DFT results

glassy InGaZnO4, Zn atom (bonded to 4 O; 3.95 Å from the defect) at interstitial H (charge -1; as a hydroxyl; nearest metals Zn at 2.4 Å, Ga at 2.6 Å, In at 2.6 Å, In at 2.9 Å and Zn at 3.2 Å)
functional: r2SCAN
remark: not checked against measurements; a learned potential made the glass; it may ionize in a larger cell; metals trap two of the electrons, and in HSE06 such forms are almost never as stable as charge +1; includes a lasting rearrangement of the glass; without the cell's charged background, about 0.2 eV higher per unit of positive charge; with the core hole its sign may differ
initial-state ΔBE(Zn 1s) vs. the Zn mean in the defect-free film: -0.30 eV
Zn 1s BE shift (initial state only, same atom, defective minus pristine): -0.15 eV